* Pd₂Ni in Immm, #71: PET-OMat-S (machine-learned potential) bulk modulus 169 GPa
* In3GaSe3S in Pmc21: PET-OMat-S+D3(BJ) (machine-learned potential) bulk modulus 28 GPa
* SrPd₂Bi in Pna2₁, #33: PET-OMAD-S (machine-learned potential) bulk modulus 74 GPa
* Zr₂N in P3̄m1, #164: PET-OMAD-S (machine-learned potential) bulk modulus 142 GPa
* Rb₂NbBr₂I₄ in C2/m, #12: GGA-PBEsol bulk modulus 12 GPa
* CoPdZrSi₂ in F222, #22: GGA-PBEsol bulk modulus 187 GPa
* InRhCu₁₀ in Cm, #8: PET-OMAD-S (machine-learned potential) bulk modulus 151 GPa
* V₂MoAu in P4/nmm, #129: GGA-PBEsol bulk modulus 214 GPa
* Au₂Cu₂Sn in P4/mbm, #127: GGA-PBEsol bulk modulus 132 GPa
* MgBe₃Po₄ in P4̄3m, #215: HSE bulk modulus 46 GPa
* Mg3Y4Ru2 in P2/m: GGA-PBEsol bulk modulus 50 GPa
* TlAu₃O₆ in C2/m, #12: rVV10 bulk modulus 78 GPa
* IrIn₃ in Cmcm, #63: GGA-PBEsol bulk modulus 103 GPa
* AgAlSiTe3Se in P1: r²SCAN bulk modulus 33 GPa
* Ti₅Re₃ in Pmm2, #25: PET-OMAD-S (machine-learned potential) bulk modulus 165 GPa
* HfSi₂ in P2₁/m, #11: r²SCAN bulk modulus 134 GPa
* PdPt₂Pb₇ in Fmm2, #42: PET-OMAD-S (machine-learned potential) bulk modulus 69 GPa
* CuBiSe₂ in Pnma, #62: SevenNet-l3i5+D3(BJ) (machine-learned potential) bulk modulus 51 GPa
* PtNi₃Ge₄ in Pm, #6: MACE-MPA-0 (machine-learned potential) bulk modulus 124 GPa
* Hf₃ZnO in Cmcm, #63: MACE-MPA-0 (machine-learned potential) bulk modulus 163 GPa
* Mn₂Fe₅Co in I4mm, #107: MEAM (force field) bulk modulus 171 GPa
* ordered Hf₁.₅Ti₀.₅Pd in P4mm, #99: MACE-MPA-0 (machine-learned potential) bulk modulus 141 GPa
* Hf₂Al in P6₃/mmc, #194: r²SCAN bulk modulus 118 GPa
* RbK₃Na₂As₂ in P3m1, #156: PET-OMat-S (machine-learned potential) bulk modulus 14 GPa
* Ti3Ta2NbGeSi2 in Amm2: GGA-PBEsol bulk modulus 184 GPa
* Li₂BaSrBi₂ in P3̄m1, #164: GGA-PBEsol bulk modulus 31 GPa
* NbW₅CN₅ in Pm, #6: PET-MAD-S 1.6 (machine-learned potential) bulk modulus 309 GPa
* Mn₂ZnC in R3m, #160: GGA-PBEsol bulk modulus 162 GPa
* KNa2CrO4 in I-42m: GGA-PBEsol bulk modulus 44 GPa
* Sr4Zn8SnGeSi6 in I-42m: PET-OMAD-S (machine-learned potential) bulk modulus 66 GPa
* Ba₂Ir₂S₃O in Pm, #6: MACE-MPA-0 (machine-learned potential) bulk modulus 52 GPa
* Cu₅AgAl₉ in C2, #5: EAM (force field) bulk modulus 105 GPa